First-principles data

crystal; symmetry; case; functional; remark; mean electron effective mass [m_e]; measured
Al₂PAs; R3m; -; WC; -; 0.33; -
SnGeS₂; Pmn2₁; -; GLLB-SC; doubtful: the k-points may have missed a band edge, or a crossing of bands; 0.27; -
Sb₈Se₆Te₅S; -; nanosheet; GLLB-SC; doubtful; 0.31; -
HfGe2SiO8; Pmmm; +1.5% uniaxial strain along [001], other dimensions held; LDA; -; 0.33; -
orthorhombic BaTiO₃; -; ε = +4.5% along [100], all other strain components zero; GLLB-SC; -; 1.34; unstrained BaTiO3 (phase not stated): electron mass = 10 m_e (smallest effective mass, slightly oxygen-deficient)
Li₂CdSiSe₄; I4̄; -; PBE; -; 0.26; -
ScGe2SbTe5; P3m1; +0.75% shear strain between [11-20] and [0001]; LDA; -; 0.38; -
AgAlS₂; P3m1; ε_[11̄00] = -1%, uniaxial; AM05; doubtful; 0.38; -
Sr2HfSnO6; P4/mmm; -; PBE; -; 0.30; -
GaAlP2; P3m1; +0.8% uniaxial strain along [0001]; r²SCAN; -; 0.28; -
MgSi₂O₄; Imma; -; LDA; -; 0.57; -
K₂LaScTe₄; C2/m; -; PBEsol; doubtful; 0.60; -